First-principles data

transition-state theory on HSE06-D3(BJ)//r²SCAN+rVV10 gives MoO2Cl2 adsorbed on a full inhibitor layer of bis(dimethylamino)dimethylsilane (bound by SiMe2(NMe2)2 + H* → SiC4H12N* + C2H7N; 2.0 per nm²), less one molecule per cell, on β-Si3N4(0001) with 6.0 × 10¹⁴ cm⁻² OH and 6.0 × 10¹⁴ cm⁻² NH (supercell area 1.50 nm², p_gas = 10 Pa) (remark: not checked against measurements; the slab has a lower form; with estimated vibrations) a log10 of the equilibrium fractional coverage by the intact molecule, ignoring reactions (400 °C) of -5.2. transition-state theory on r²SCAN+rVV10 predicts that tetrakis(dimethylamido)hafnium adsorbed on a full inhibitor layer of trimethoxy(propyl)silane (bound by Si(nPr)(OMe)3 + H* → SiC5H13O2* + CH4O; 2.8 per nm²) on a-SiO2 with a surface OH coverage of 4.1 per nm² (supercell area 1.45 nm², p_gas = 10 Pa) (remark: not checked against measurements; one patch of a glass that a learned potential made; the slab has a lower form; with estimated vibrations) has a log10 of the equilibrium fractional coverage by the intact molecule, ignoring reactions (250 °C) of -9.5. transition-state theory on r²SCAN+rVV10 gives bis(cyclopentadienyl)dimethylhafnium adsorbed on a full inhibitor layer of aniline (bound by aniline → C6H6N* + ½ H2; 2.0 per nm²), less one molecule per cell, on clean (110) facet of W (supercell area 1.48 nm², p_gas = 10 Pa) (remark: not checked against measurements; with estimated vibrations) a log10 of the equilibrium fractional coverage by the intact molecule, ignoring reactions (250 °C) of 0.0. transition-state theory on r²SCAN+rVV10 gives butanethiol adsorbed on clean (10-10) facet of Ru (supercell area 0.92 nm², p_gas = 10 Pa) (remark: r2SCAN+rVV10's magnetism here may be an artefact) a log10 of the equilibrium fractional coverage by the intact molecule, ignoring reactions (250 °C) of 0.0. transition-state theory on r²SCAN+rVV10 predicts that butanal adsorbed on TiN(111) ending in a complete oxygen layer at the would-be nitrogen sites, with every third O atom bonded to H (supercell area 0.93 nm², p_gas = 10 Pa) (remark: not checked against measurements) has a log10 of the equilibrium fractional coverage by the intact molecule, ignoring reactions (250 °C) of -6.3. transition-state theory on ωB97M-V//r²SCAN+rVV10 predicts that B2H6 adsorbed on a-Al2O3 with a surface OH coverage of 7.2 per nm² (supercell area 1.11 nm², p_gas = 10 Pa) (remark: not checked against measurements; includes a surface proton's move; one patch of a glass that a learned potential made; the slab has a lower form) has a log10 of the equilibrium fractional coverage by the intact molecule, ignoring reactions (250 °C) of -6.2. transition-state theory on ωB97M-V//r²SCAN+rVV10 gives dimethylbis(methylcyclopentadienyl)hafnium adsorbed on a full inhibitor layer of bis(dimethylamino)dimethylsilane (bound by SiMe2(NMe2)2 + H* → SiC4H12N* + C2H7N; 1.7 per nm²), less one molecule per cell, on a-HfO2 with a surface OH coverage of 6.7 per nm² (supercell area 1.19 nm², p_gas = 10 Pa) (remark: not checked against measurements; one patch of a glass that a learned potential made; with estimated vibrations) a log10 of the equilibrium fractional coverage by the intact molecule, ignoring reactions (250 °C) of -1.5.